Simulation summary

Task: estimate the HSE06 result for yttrium-site calcium (CaY) (15-fold site) in Y5AgZn2 (Fmmm) (1 out of 20).
Answer: substitution energy 0.3 eV

Task: estimate the rev-vdW-DF2 result for Se substituting for S (site 3 of 8) in NbWS4 (R3m) (1 in 24) (remark: doubtful: it includes the strain energy of another functional's geometry).
Answer: substitution energy 0.7 eV

Task: estimate the HSE06 result for gallium-site cadmium (CdGa) in niobium gallium carbide (Nb2GaC) (R-3m) (1 out of 7).
Answer: substitution energy 0.6 eV

Task: estimate the BLYP result for niobium-site zirconium (ZrNb) in diniobium carbide (Nb2C) (P-3m1) (1 out of 18) (remark: doubtful: it includes the strain energy of another functional's geometry).
Answer: substitution energy -0.1 eV

Q: What does r2SCAN+D4 give for selenium-site bromine (BrSe) (site 2 of 3) in barium triselenide (BaSe3) (P2_12_12) (1 out of 24) (remark: doubtful)?
A: The substitution energy is -0.8 eV.

Task: estimate the r2SCAN+SOC result for arsenic-site phosphorus (PAs) in Pb2AsI (R3m) (1 out of 7) (remark: doubtful: it includes the strain energy of another functional's geometry).
Answer: substitution energy 0.2 eV

Q: What does HSE06 give for germanium-site lead (PbGe) in Ag2CdGeS4 (Pna2_1) (1 out of 4)?
A: The substitution energy is 1.2 eV.

Q: What does LDA give for Ga substituting for Ti in Ti2C (I41/amd) (1 in 16) (remark: doubtful: it includes the strain energy of another functional's geometry)?
A: The substitution energy is 2.0 eV.

Task: estimate the PBEsol result for Co substituting for Pd in B2 MnPd (Pm-3m) (1 in 16).
Answer: substitution energy 0.8 eV

Task: estimate the LDA result for Se substituting for Te (site 5 of 7) in MgCd5ZnTe7 (R3m) (1 in 21) (remark: doubtful: it includes the strain energy of another functional's geometry).
Answer: substitution energy -0.4 eV

Q: What does SevenNet-0 (machine-learned potential) give for oxygen-site phosphorus (PO) (next to 2 Cu) in distrontium cuprate (Sr2CuO3) (Immm) (1 out of 15)?
A: The substitution energy is 4.7 eV.

Q: What does HSE06 give for boron-site platinum (PtB) in c-boron phosphide (1 out of 27) (remark: doubtful: it includes the strain energy of another functional's geometry)?
A: The substitution energy is 3.7 eV.

Task: estimate the LDA result for lead-site antimony (SbPb) (site 2 of 2) in RbNaPb2As2 (P3m1) (1 out of 8) (remark: doubtful).
Answer: substitution energy 0.4 eV

Task: estimate the HSE06 result for sulfur-site tellurium (TeS) (next to 1 Ca and 3 Mo) in Chevrel phase CaMo6S8 (1 out of 16).
Answer: substitution energy 1.1 eV

Q: What does PBEsol give for F substituting for O (2-fold site) in BaVO3Cl (Pnma) (1 in 24) (remark: doubtful: the cell isn't fully relaxed)?
A: The substitution energy is -0.3 eV.

Task: estimate the r2SCAN result for rhodium-site iridium (IrRh) in Sc4Rh2CoZn (R-3m) (1 out of 8).
Answer: substitution energy -0.3 eV